Simulation summary

hybrid DFT (HSE06) run on rhombohedral Y₆MoO₁₂ in R3̄, substitutional La impurity at the Y site, sublattice concentration 1/12 finished: calculated largest energy gap near the Fermi level = 3.742 eV, calculated HOMO-LUMO gap = 3.742 eV
GW (G0W0@r²SCAN) run on chalcopyrite ZnSnP2 in I-42d, Ti substituting for Sn, 1 in 10 finished: calculated largest energy gap near the Fermi level = 1.862 eV, calculated HOMO-LUMO gap = 1.862 eV; vs experiment: undoped ZnSnP2 (chalcopyrite, I-42d): band gap 1.66 eV (at Γ)
hybrid DFT (HSE06) run on tetragonal Ti₂Pd₂AlSb in I4̄2d, substitutional Ag impurity at the Pd site, sublattice concentration 1/8 finished: calculated largest energy gap near the Fermi level = 0.721 eV, calculated HOMO-LUMO gap = 0.000 eV
DFT (LDA) run on monoclinic ScIn₃S₆ in P2₁/m, neutral In-site vacancy (site 2 of 3), 40-atom host supercell finished: calculated largest energy gap near the Fermi level = 0.927 eV, calculated HOMO-LUMO gap = 0.000 eV